| formula | space group | system | theory | remark | result | experimental value |
|---|---|---|---|---|---|---|
| 3C-SiC | F-43m | - | B3LYP | - | calculated lowest direct band-gap energy E_dir 6.373 eV | smallest direct gap = 6.0 eV (cubic, 300 K) |
| AlB3N4 | Imm2 | pressure: 4 GPa | PBEsol+D3(BJ) | - | calculated electronic band gap 1.92 eV | - |
| ZnTe (zinc telluride) | Cmcm | - | WC | - | N(E) within ~0.4 eV of EF 0.290 states/eV per atom | - |
| Cd2HgTe6Zn3 | P3m1 | - | Stillinger-Weber (force field) | without LO-TO splitting | maximum zone-center phonon frequency (no LO-TO splitting) 269 1/cm | - |
| FeCo2Sn3 | Cmmm | - | PBEsol | - | E_f -0.11 eV/atom | - |
| NaBH4 (sodium borohydride) | P42/nmc | - | PBEsol | - | calculated lowest direct band-gap energy E_dir 6.023 eV | - |
| AgCuF2 | P4/mmm | - | optB88-vdW | doubtful | N(E) within ~0.2 eV of EF 0.453 states/eV per atom | - |
| tetragonal tungsten disilicide | - | - | PBE | - | mass density 9.717 g/cm³; mean distance to the closest neighbouring atom 2.612 Å; lattice constant a 3.229 Å; c 7.868 Å; shortest interatomic distance involving W 2.628 Å | density = 9.75 g/cm³ (MoSi2 type (C11b), X-ray density), a = 3.2, c = 7.81 Å (C11b) |
| K2NiF6 (potassium hexafluoronickelate(IV)) | Fm-3m | - | r²SCAN | - | electron effective mass m* 3.00 m_0 | - |
| C5Ge2Si4Sn3 | Cm | - | PBE | - | cell volume per atom 15.6 Å³ per atom | - |
| Sc2GaAlO6 | P-6m2 | at 4 GPa | HSE06 | - | calculated lowest direct band-gap energy E_dir 5.550 eV | - |
| AsLiO6W | Imma | - | PBEsol | - | directionally averaged hole effective mass (harmonic mean) 1.125 m_0 | - |